DFT results

At the r²SCAN level, an In atom (bonded to 6 O at 2.12 to 2.27 Å) in amorphous InGaZnO4 (defect-free, quenched sample 8) (remark: such values missed their lab check, which had only other elements; a learned potential made the glass) shows a ¹¹⁵In quadrupolar coupling constant C_Q of -168 MHz and an EFG tensor asymmetry of 0.62.